formula, space group, theory, ratio of absorption cross-section to particle volume for a small sphere suspended in water at wavelengths of 400 to 700 nm [μm²/μm³], ratio of absorption cross-section to particle volume for a small sphere suspended in water at wavelengths of 700 to 1350 nm [μm²/μm³]
Mg₅Au₆Zn, Immm, DFT-r2SCAN, 7.2, 2.4
Ba₅Ga₅As, P6̄m2, DFT-r2SCAN, 15, 3.5
BaAu₃As₃, Pm3̄n, r2SCAN+rVV10, 19, 4.8
LiGdPt₄, F4̄3m, DFT-r2SCAN, 17, 4.2
Pt₃Ge, I4/mcm, DFT-r2SCAN, 10, 3.0
Pd₆ZnSb, P4/mmm, DFT-r2SCAN, 14, 3.3
Y₃Cu₂Au, P4/mmm, DFT-r2SCAN, 30, 6.1
MoPt₅, Cmmm, DFT-r2SCAN, 8.4, 2.5
HfGe, Pnma, DFT-r2SCAN, 14, 5.0
Zr3CSbN, P-3m1, DFT-r2SCAN, 21, 4.5
AgZn3Al3, P63/m, DFT-r2SCAN, 4.3, 1.1
LaHgGe, C2/m, DFT-r2SCAN, 15, 6.1